Simulation summary

Within r2SCAN+rVV10, a gain peak (mostly the O-H stretch of weakly hydrogen-bonded OH bonded to two Ir) in the infrared difference spectrum (after less before, reacting groups only, field normal to the surface, 20 cm-1 line width) of the step H2O → OH* + H* (H2O dissociates at a bond to H) on adsorbate-free Ir(111) (supercell cross-section 1.0 nm²) (remark: not checked against measurements; the product may have lower forms) is found to have an IR intensity gain per cell, expressed as a single line of equal peak height of 6.5 km/mol. A pair made of tungsten on the hafnium site and yttrium on the hafnium site in monoclinic HfO2 [P21/c] (most stable geometry for each charge state) was studied in DFT (r2SCAN) (remark: the supercell may bias an open shell's anisotropy; not checked against measurements), where its lowest principal elastic dipole moment at charge -1 and EF = Ev (positive sign: defect expands the lattice) equals 3.8 eV, its intermediate principal double-force moment of the defect (elastic dipole, positive = expansive), charge -1, Fermi level at the top of the valence band equals 5.2 eV and its largest principal value of the elastic dipole tensor in charge state -1 with the Fermi level at the VBM (positive for lattice expansion) equals 10.3 eV. The reaction In-O + CH3OH → In-OCH3 + H-O of one molecule with one In-O bond in amorphous In2O3 (at one 2.12 Å bond picked for a low product, with the attacked In bonded to 6 O, and the leaving O to 4 In at angles of 94°, 94° and 115° to the bond) was studied in rev-vdW-DF2 on r2SCAN+rVV10 geometries (remark: the same calculation in r2SCAN+rVV10 missed its lab check on reaction energies; a learned potential made the glass; other bonds change too; the search is unsure in glasses with a metal; the molecule splits at another bond first; the attacked bond doesn't fully break), where its reaction energy ΔE referenced to the isolated molecule and the bare glass, negative if favorable equals 1.12 eV. Within r2SCAN + T-matrix and Boltzmann transport, germanium on the zinc site in SeZn (+2 charge state, 1 × 10²⁰ defects per cm³, excluding phonon scattering by free carriers) (remark: this method missed its lab check on dopants that give free carriers; the defect's scattering is probably a little low; the change in the bonds probably reaches beyond the atoms calculated) is found to have a lattice thermal conductivity at 300 K with defect scattering from force-constant changes only of 14.6 W/(m·K). InAs [F-43m] (under a constant hydrostatic pressure of 8 GPa, in shear on (111) along [11-2], other stresses relaxed, stress and strain counted from the hydrostatic state) was studied in DFT (PBEsol) (remark: not checked against measurements), where its theoretical shear strength at the first true-stress peak equals 1.90 GPa and its engineering shear strain γm corresponding to the stress maximum equals 21 %. A pair made of fluorine on the oxygen site and nitrogen on the oxygen site in monoclinic O2Zr [P21/c] (charge +1, spin 1/2, on the O site with 3 Zr at a mean 2.09 Å and the O site with 3 Zr at a mean 2.09 Å, about C1 symmetry, nucleus: O with 3 Zr at 2.05 to 2.19 Å, 2.8 Å from the atom with the most spin) was studied in r2SCAN on HSE06 geometries (remark: this charge is never the stable one), where its CQ(¹⁷O) equals -0.65 MHz and its ∫(ρ↑ − ρ↓) dV over the atom's Voronoi cell equals 0.035 electrons. CuCl adsorbed on Al/Cu-terminated θ-CuAl2(101) was studied in rev-vdW-DF2 (remark: this method missed its lab check), where its surface binding energy of the adsorbate, Eb (negative if bound) equals -3.48 eV and its formation energy relative to Cu(s), HCl(g) and H2(g) equals -1.39 eV. Within optB86b-vdW on r2SCAN geometries, vacancy-mediated bismuth diffusion in HfN [Fm-3m] (Hf sublattice, paired with V_Hf, rich limits at the elemental references or the onset of spontaneous vacancy formation, other compounds not considered) (remark: the same calculation in r2SCAN missed its lab check; diffusion in real samples may be far faster) is found to have an activation energy of diffusion with equilibrium vacancies, Hf-rich of 5.98 eV and an activation energy of diffusion with equilibrium vacancies, N-rich of 4.32 eV. Within DFT (r2SCAN), an O atom (bonded to 2 In and 2 Ga; 3.16 Å from the defect) at interstitial H (charge -1; as a hydroxyl; nearest metals Ga at 2.4 Å, Ga at 2.5 Å, Ga at 2.5 Å, In at 2.9 Å and Ga at 3.2 Å) in amorphous ternary oxide containing indium and gallium in a mole ratio of 1 to 2 (remark: such values missed their lab check; a learned potential made the glass; metals trap two of the electrons, and in HSE06 such forms are almost never as stable as charge +1) is found to have a ¹⁷O quadrupole coupling constant (C_Q) of 2.44 MHz and a η (EFG) of 0.54. One N2 molecule in Si44O66 model of amorphous SiOₓ with x = 1.5 (lowest-energy interstitial site of one cell, centre 3.02 Å from the nearest pristine host atom, shortest contact with the host N···O 2.94 Å) was studied in PBE0-D3(BJ) on r2SCAN+rVV10 geometries (remark: not checked against measurements; the glass is a bond-switching model), where its gas insertion energy E_ins (w.r.t. the free gas, negative for binding) equals -0.22 eV. Within RPBE on r2SCAN geometries, K on Ta's site in amorphous TaC (mean over sites) (remark: not checked against measurements; a learned potential made the glass; only 1 site gave a value; sites were chosen for an easy hop of the host's atom) is found to have an activation barrier for a jump into an adjacent vacant Ta site of 0.38 eV. An O atom (bonded to 1 In and 2 Ga; 3.30 Å from the defect) at an O vacancy (charge 0; the missing O was bonded to 2 In and 1 Ga; nearest metals In at 1.3 Å, In at 1.8 Å, Ga at 2.9 Å, Zn at 3.3 Å and Zn at 3.5 Å) in amorphous In-Ga-Zn oxide (In:Ga:Zn = 1:3:2) was studied in DFT (r2SCAN) (remark: such values missed their lab check; a learned potential made the glass), where its ¹⁷O quadrupole coupling constant (C_Q) equals 5.62 MHz and its η (EFG) equals 0.41. MoCl5 adsorbed on the clean Pt(111) surface (coverage 0.94 × 10¹⁴ cm⁻², molecular state) was studied in rev-vdW-DF2 (remark: the same calculation in r2SCAN+rVV10 missed its lab check), where its adsorption energy, negative when adsorption is favourable equals -2.66 eV. Within r2SCAN with a full core hole, an O atom (neighbours Ga at 1.81 Å (which has 4 O), Zn at 2.05 Å (5 O), In at 2.38 Å (6 O)) in amorphous In-Ga-Zn-O (In:Ga:Zn = 3:2:1) (quenched, defect-free, sample ID 2, 1 eV broadening applied, energy calibrant: measured ZnO peak) (remark: such values missed their lab check; a learned potential made the glass) is found to have a X-ray absorption onset E_onset at the O K edge (0.25 Mb criterion) of 531.62 eV, an E_centroid (O K-edge XAS, 528–548 eV) of 538.24 eV, an energy of the 1st of 2 peaks in the oxygen K-edge X-ray absorption spectrum of 534.9 eV and an O K-edge XAS peak position (peak 2 of 2) of 545.9 eV. Within LAK ΔSCF on r2SCAN geometries, an O atom (of a hydroxyl; neighbours Ga at 1.85 Å (which has 4 O), Zn at 2.13 Å (5 O); H at 0.981 Å; 0.98 Å from the defect) at interstitial H (charge -1; as a hydroxyl; nearest metals Ga at 2.3 Å, Ga at 2.5 Å, Ga at 2.6 Å, Zn at 2.7 Å and Ga at 2.9 Å) in amorphous Ga-Zn oxide (Ga:Zn = 5:1) (remark: a learned potential made the glass; metals trap two of the electrons; without the cell's charged background, about 0.2 eV higher per unit of positive charge) is found to have an O 1s core-level shift (CLS) from the mean O binding energy in the pristine film of 0.83 eV. Within rev-vdW-DF2, the band of the Ge-O stretch of O bonded to Ge and Hf (mixed with the Hf-O stretch of O bonded to Ge and Hf; one mode per cell) at the reacting site after the step Ge-O-H* + HfCl4 → Ge-O-HfCl3* + HCl (earlier: GeCl4 binds at O-H and loses Cl as HCl, then H2O replaces the grafted group's Cl with OH, releasing HCl (three times)) on α-cristobalite SiO2(101) slab bearing 4.9 single silanols (≡Si-OH) per square nanometer of surface (supercell cross-section 1.6 nm²) (remark: such values missed their lab check in r2SCAN+rVV10; the product may have lower forms) is found to have a harmonic normal-mode frequency of 812 1/cm.